Simulation summary

With GGA-PBEsol, we obtain for the band of the bend of OH bonded to Si (mixed with the Si-O stretch of OH bonded to Si; motion of the slab's own bonds; the higher in wavenumber of 2 such; 2 modes per cell) at the reacting site before the step O-SiMe3* + ZrCl4 → O-ZrCl3* + SiMe3Cl (earlier: SiMe3(NMe2) binds at O-H and loses NMe2 as HNMe2) on Q³ α-cristobalite SiO₂(101) surface (4.9 SiOH nm⁻²) (1.6 nm² cell) (remark: not checked against measurements; rough, from few k-points) a sum of the two in-plane components of the infrared intensity per cell of 230 km/mol.